Simulation summary

AlBiAg₂Se₄ [C2/m] by DFT-r2SCAN => density 7.106 g/cm³, mean distance to the nearest neighbour 2.719 Å, lattice constant a 13.38 Å, lattice constant b 3.921 Å, lattice constant c 6.970 Å, β of the conventional cell 101.2 °
Se [C222₁] by rev-vdW-DF2 => density 4.623 g/cm³, mean distance to the nearest neighbour 2.306 Å, lattice constant a 5.395 Å, lattice constant b 8.903 Å, lattice constant c 4.725 Å, mean distance from the Se site to its first shell of neighbours 2.306 Å [measured: Se (phase not stated): density = 4.79 g/cm³ (at STP)]
AgCN [P6mm] by HSE06+D3 => density 3.690 g/cm³, mean distance to the nearest neighbour 1.441 Å, lattice constant a 3.659 Å, lattice constant c 5.197 Å, mean distance from the Ag site to its 2 nearest neighbours 2.021 Å [measured: AgCN (hexagonal): density = 3.95 g/cm³ (293 K)]
Cu₃Fe₅ [R3̄m] by DFT-PBEsol => density 8.720 g/cm³, mean distance to the nearest neighbour 2.498 Å, lattice constant a 4.997 Å, lattice constant c 12.41 Å, mean distance from the Fe site to its 12 nearest neighbours 2.510 Å